Computed values

r2SCAN+rVV10 predicts that the reaction GeH4(g) → GeH3* + H* (dissociative adsorption; GeH3 goes to the P atom and H to the Si atom) at the two atoms of one dimer (bare Si and bare P) on clean Si(001)-2×1 (2.36 nm² cell) has a length of the new Ge-P bond in the product of 2.33 Å and a length of the new H-Si bond in the product of 1.49 Å.